Compound; Space group; Functional; Remark; Result
Ni(NO3)2·2H2O; P2_1/c; r2SCAN+U+rVV10; -; "calculated layer band gap 3.62 eV; calculated layer least direct gap within one spin 3.84 eV"
C13H11CdNO7; P-1; r2SCAN+rVV10; -; "calculated layer band gap 3.02 eV; calculated layer least direct gap 3.03 eV"
SnSe; Pnma; HSE06 hybrid DFT; -; calculated layer band gap 1.65 eV
La2GeI2; P-3m1; HSE06 hybrid DFT; -; calculated layer band gap 0.74 eV
TeSe2; R-3m; HSE06 hybrid DFT; -; calculated layer band gap 0.90 eV
ordered Ga0.5Al0.5F2; C2/m; HSE06 hybrid DFT; -; calculated layer band gap 5.40 eV
CmBr4; P-1; HSE06 hybrid DFT; -; calculated layer band gap 3.32 eV
DyTmGeI2; R3m; HSE06 hybrid DFT; 4f levels left out; calculated layer band gap 0.56 eV